Simulation summary

We ran r2SCAN+U+rVV10 shifted to the HSE06 gap on trigonal RbBiNiBr₆ (No. 149) and found that its ordinary-ray index of refraction at a wavelength of 589 nm is 2.07 and its refractive index at 589 nm for light polarized along c is 1.98.

We ran r2SCAN+rVV10 shifted to the HSE06 gap on rhombohedral Rb₄LaU₃Te₈ (No. 166) and found that its ordinary-ray index of refraction at a wavelength of 589 nm is 2.22 and its refractive index at 589 nm for light polarized along c is 2.36.